Formula & Space group & Case & Theory & Remark & Formation enthalpy [eV] \\
\hline
InGaN$_{2}$ & No. 156 & neutral interstitial Ga (Ga$_\text{i}$), pure-element reservoirs, 36-atom supercell & GGA-PBEsol & - & 5.3 \\
wurtzite AlAs & No. 186 & neutral interstitial As (As$_\text{i}$), supercell size: 36 atoms, chemical potential limit: Al-rich & MACE-MPA-0 (machine-learned potential) & - & 3.4 \\
Zn$_{3}$S$_{2}$Se & No. 4 & neutral Se antisite on the S site (Se$_\text{S}$) (site 2 of 2), pure-element reservoirs, 24-atom supercell & WC & doubtful: it includes the strain energy of another functional's geometry & 0.3 \\
Ga$_{4}$AlP$_{5}$ & No. 8 & neutral interstitial P (P$_\text{i}$), pure-element reservoirs, 30-atom supercell & PET-OMat-S (machine-learned potential) & - & 3.1 \\
HfNbCN & No. 160 & neutral Hf antisite on the Nb site (Hf$_\text{Nb}$), pure-element reservoirs, 28-atom supercell & r²SCAN & - & -1.3 \\
rock-salt PbSe & No. 225 & neutral missing Se atom (V$_\text{Se}$), supercell size: 32 atoms, chemical potential limit: Se-rich & r²SCAN & doubtful: it includes the strain energy of another functional's geometry & 2.9 \\
Ge$_{2}$SiC & No. 8 & neutral missing Ge atom (V$_\text{Ge}$) (next to 4 Ge), pure-element reservoirs, 32-atom supercell & GGA-PBEsol & - & 0.5 \\
SnSi$_{5}$C$_{6}$ & No. 156 & neutral C antisite on the Si site (C$_\text{Si}$) (site 4 of 5), pure-element reservoirs, 36-atom supercell & SCAN & doubtful: it includes the strain energy of another functional's geometry & 4.6 \\
HfZrO4 & P-4m2 & neutral Zr vacancy, under +2.4% of biaxial strain in the (001) plane, 24-atom cell, from the pure elements & MACE-MPA-0 (machine-learned potential) & - & 15.3 \\
ZrTiN2 & R-3m & neutral Ti vacancy, 28-atom cell, from the pure elements & GGA-PBEsol & - & 3.5 \\
Ga5InAs6 & P3m1 & neutral In-on-Ga antisite (site 3 of 5), 36-atom cell, from the pure elements & r²SCAN & doubtful & 0.2 \\
Au$_{4}$Al$_{5}$Ga$_{3}$ & No. 215 & neutral Ga antisite on the Au site (Ga$_\text{Au}$), pure-element reservoirs, 24-atom supercell & r2SCAN+D3(BJ)-ATM & doubtful: it includes the strain energy of another functional's geometry & 1.2 \\
Ti$_{4}$Nb$_{3}$Al$_{9}$ & No. 123 & neutral Al antisite on the Ti site (Al$_\text{Ti}$) (site 2 of 3), pure-element reservoirs, 32-atom supercell & SevenNet-0 (machine-learned potential) & - & -0.2 \\
TiPtPd2Si4 & Pm & neutral Pd-on-Ti antisite, 32-atom cell, from the pure elements & MS2 & doubtful: it includes the strain energy of another functional's geometry & 1.2 \\
Be$_{2}$Zn$_{3}$Se$_{2}$Te$_{3}$ & No. 8 & neutral missing Be atom (V$_\text{Be}$) (next to 1 Se and 3 Te), pure-element reservoirs, 30-atom supercell & MACE-MPA-0 (machine-learned potential) & - & 2.0 \\
Al$_{2}$O$_{3}$ & No. 148 & neutral interstitial O (O$_\text{i}$), supercell size: 40 atoms, chemical potential limit: O-rich & MACE-MPA-0 (machine-learned potential) & - & 3.2 \\